BEEF-vdW predicts that Bi2GeO5 (Cmc2_1, #36) (compare: mixture) has an energy of formation ΔE_f at the BEEF-vdW level of -1.425 eV/atom, a Bayesian error estimate for the energy of formation (BEEF-vdW) of 0.173 eV/atom, an ensemble error estimate for the energy with respect to the mixture of competing phases of 16 meV/atom and a fraction of ensemble samples in which its formation from the competing phases is energetically favourable of 26 %.